{"formula": "Y2In4O9", "sg": "Cm", "xc": "DFT (PBEsol)", "hole effective mass m_h* harmonically averaged over directions [m_0]": 1.431, "mixing energy relative to Y2O3 and In2O3 in the C2/m structure [meV/atom]": -4.427}
{"formula": "MoOICl3", "sg": "P1", "xc": "DFT-LDA", "remark": "doubtful", "hole effective mass m_h* harmonically averaged over directions [m_0]": 0.596}
{"formula": "Na4H8InBO8Cl2", "sg": "P-4m2", "xc": "r2SCAN meta-GGA", "remark": "doubtful", "hole effective mass m_h* harmonically averaged over directions [m_0]": 6.648}
{"formula": "Ca2Ti2S3O3", "sg": "Fmm2", "xc": "r2SCAN meta-GGA", "remark": "doubtful", "hole effective mass m_h* harmonically averaged over directions [m_0]": 0.541}
{"formula": "Sr4PbO6", "sg": "R-3c", "xc": "r2SCAN meta-GGA", "remark": "doubtful: two programs disagree under PBEsol", "hole effective mass m_h* harmonically averaged over directions [m_0]": 2.374}
{"formula": "Ga4TeSeS2", "sg": "Pm", "xc": "r²SCAN+D3(BJ)-ATM", "hole effective mass m_h* harmonically averaged over directions [m_0]": 0.428}
{"formula": "LiScPdSn", "sg": "F-43m", "xc": "DFT-LDA", "hole effective mass m_h* harmonically averaged over directions [m_0]": 0.354}
{"formula": "Al3GaPAs3", "sg": "Cm", "xc": "r2SCAN meta-GGA", "hole effective mass m_h* harmonically averaged over directions [m_0]": 0.274}